Simulation summary

formula, space group, case, theory, remark, result
cubic yttrium sesquioxide, "Ia-3, no. 206", "Al incorporated on the Y sublattice, 6-coordinate Y site, mean Y–O bond length 2.28 Å, spin-only moments 1 μB (charge +1) and 0 μB (charge 0)", r²SCAN + one-dimensional multiphonon theory with HSE06 coupling, "the host also self-traps holes; from an extrapolated curve; such values missed their lab check badly, and real capture can be far faster", σp(T = 300 K) for direct multiphonon capture of a hole at a defect of charge 0 1.6e-16 cm²
θ-Al2O3, C2/m, "F on O's site, on the O site with 3 Al neighbours at a mean 1.79 Å, net spin 1 μB at charge 0 and 0 μB at charge -1, in a metastable form at charge -1", r²SCAN + one-dimensional multiphonon theory with HSE06 coupling, "one charge is never the lowest (negative U); such values missed their lab check badly, and real capture can be far faster", "direct nonradiative multiphonon electron capture cross section at T = 300 K, initial charge state 0 4.1e-17 cm²"
CaF2, Fm-3m, "interstitial F, net spin 0 μB at charge +1 and 1 μB at charge 0", r²SCAN + one-dimensional multiphonon theory with HSE06 coupling, "the spin is unsure; may be a broken-symmetry spin state; one vibration describes it poorly; the carrier changes its orbital on the way; one charge would lose its carrier to a band; such values missed their lab check badly, and real capture can be far faster", σp(T = 300 K) for direct multiphonon capture of a hole at a defect of charge 0 2.6e-19 cm²
β-trisilicon tetranitride, -, "Al incorporated on the Si sublattice adjacent to the H interstitial, spin magnetic moments of 0 and 1 μB in charge states 0 and -1, respectively, metastable in charge state 0", HISS + one-dimensional multiphonon theory with HSE06 coupling, "a lower electronic state was found; one charge is never the lowest (negative U); the carrier changes its orbital on the way; one vibration describes it poorly; from an extrapolated curve; such values missed their lab check badly, and real capture can be far faster", "direct nonradiative multiphonon electron capture cross section at T = 300 K, initial charge state 0 2.1e-17 cm²"
4H-carborundum, "P63mc, no. 186", "F incorporated on the C sublattice adjacent to a vacancy on the C sublattice, hexagonal and quasi-cubic C sites, net spin 0 μB at charge +1 and 1 μB at charge 0, metastable configuration at charge 0", r²SCAN + one-dimensional multiphonon theory with HSE06 coupling, "it has rearranged away from the named sites; other routes probably dominate; such values missed their lab check badly, and real capture can be far faster", σp(T = 300 K) for direct multiphonon capture of a hole at a defect of charge 0 4e-24 cm²
rutile germanium(IV) oxide, "P42/mnm, no. 136", "N incorporated on the O sublattice, spin state with total moment 1 μB for defect charge 0 and 0 μB for defect charge -1", HISS + one-dimensional multiphonon theory with HSE06 coupling, "other routes probably dominate; such values missed their lab check badly, and real capture can be far faster", σp(T = 300 K) for direct multiphonon capture of a hole at a defect of charge -1 3.7e-18 cm²
alpha-quartz silicon(IV) oxide, -, "B interstitial, spin magnetic moments of 0 and 1 μB in charge states +1 and 0, respectively, metastable in charge state +1", HISS + one-dimensional multiphonon theory with HSE06 coupling, "one charge is never the lowest (negative U); other routes probably dominate; such values missed their lab check badly, and real capture can be far faster", "direct nonradiative multiphonon electron capture cross section at T = 300 K, initial charge state +1 1.1e-18 cm²"
tetragonal zirconium(IV) silicate, "I41/amd, no. 141", "vacancy on the O sublattice, spin magnetic moments of 1 and 0 μB in charge states -1 and -2, respectively, metastable in charge state -1", HISS + one-dimensional multiphonon theory with HSE06 coupling, "the spin is unsure; a lower electronic state was found; the repulsion is overstated; such values missed their lab check badly, and real capture can be far faster", "direct nonradiative multiphonon electron capture cross section at T = 300 K, initial charge state -1 2.9e-19 cm²"
HfO2, Pca21, "C on O's site, on the O site with 3 Hf neighbours at a mean 2.10 Å, net spin 0 μB at charge 0 and 1 μB at charge -1, in a metastable form at charge -1", DD-r²SCAN + one-dimensional multiphonon theory with HSE06 coupling, "a lower electronic state was found; one vibration describes it poorly; the carrier changes its orbital on the way; from an extrapolated curve; such values missed their lab check badly, and real capture can be far faster", "direct nonradiative multiphonon electron capture cross section at T = 300 K, initial charge state 0 2.1e-14 cm²"
gallium monophosphide, -, "Ir incorporated on the Ga sublattice, spin state with total moment 3 μB for defect charge -1 and 2 μB for defect charge -2", HISS + one-dimensional multiphonon theory with HSE06 coupling, "the spin is unsure; from an extrapolated curve; such values missed their lab check badly, and real capture can be far faster", "direct nonradiative multiphonon electron capture cross section at T = 300 K, initial charge state -1 5.9e-17 cm²"
germanium, -, "As at a substitutional site adjacent to P at a substitutional site, spin magnetic moments of 1 and 0 μB in charge states +1 and 0, respectively, metastable in charge state 0", DD-r²SCAN + one-dimensional multiphonon theory with HSE06 coupling, "the pair isn't bound at some charges; from an extrapolated curve; other routes probably dominate; such values missed their lab check badly, and real capture can be far faster", "direct nonradiative multiphonon electron capture cross section at T = 300 K, initial charge state +1 4.1e-15 cm²"
CuAu-I ordered As2GaIn, "P-4m2, no. 115", "Cu incorporated on the Ga sublattice, spin state with total moment 1 μB for defect charge -1 and 0 μB for defect charge -2", HISS + one-dimensional multiphonon theory with HSE06 coupling, "other routes probably dominate; such values missed their lab check badly, and real capture can be far faster", "direct nonradiative multiphonon electron capture cross section at T = 300 K, initial charge state -1 2e-22 cm²"
diamond cubic Si, Fd-3m, "interstitial C next to interstitial F, net spin 1 μB at charge 0 and 0 μB at charge -1", DD-r²SCAN + one-dimensional multiphonon theory with HSE06 coupling, "from an extrapolated curve; other routes probably dominate; such values missed their lab check badly, and real capture can be far faster", σp(T = 300 K) for direct multiphonon capture of a hole at a defect of charge -1 3.8e-22 cm²
A-lanthanum sesquioxide, -, "vanadium incorporated on the La sublattice, spin state with total moment 1 μB for defect charge +1 and 2 μB for defect charge 0", DD-r²SCAN + one-dimensional multiphonon theory with HSE06 coupling, "from an extrapolated curve; other routes probably dominate; depends on where the coupling is taken; such values missed their lab check badly, and real capture can be far faster", "direct nonradiative multiphonon electron capture cross section at T = 300 K, initial charge state +1 3.6e-17 cm²"
monoclinic indium gallium zinc oxide, "P2/m, no. 10", "Mg incorporated on the Zn sublattice adjacent to N incorporated on the O sublattice, cations ordered, O site, first shell of 2 Ga + 2 Zn with mean distance 2.03 Å, m_tot = 1 μB at q = +2 and 0 μB at q = +1, metastable (not lowest-energy) state at q = +2", r²SCAN + one-dimensional multiphonon theory with HSE06 coupling, "one charge is never the lowest (negative U); the pair isn't bound at some charges; from an extrapolated curve; other routes probably dominate; depends on where the coupling is taken; such values missed their lab check badly, and real capture can be far faster", "direct nonradiative multiphonon electron capture cross section at T = 300 K, initial charge state +2 2e-15 cm²"
monoclinic zirconium(IV) oxide, "P21/c, no. 14", "Ni incorporated on the Zr sublattice, spin state with total moment 1 μB for defect charge +1 and 2 μB for defect charge 0", HSE06 + one-dimensional multiphonon theory, "the same atoms are lower as another defect; the host also self-traps holes; such values missed their lab check badly, and real capture can be far faster", "σp(T = 300 K) for direct multiphonon capture of a hole at a defect of charge 0 2.5e-16 cm²; σp(T = 150 K) for direct multiphonon capture of a hole at a defect of charge 0 3.1e-16 cm²; σp(T = 450 K) for direct multiphonon capture of a hole at a defect of charge 0 2.2e-16 cm²; hole trapping coefficient at 300 K via direct multiphonon emission, trap charge state 0 prior to capture 1.6e-09 cm³/s; local Arrhenius activation energy of the cross-section for capturing a hole at charge 0, near 300 K -0.01 eV"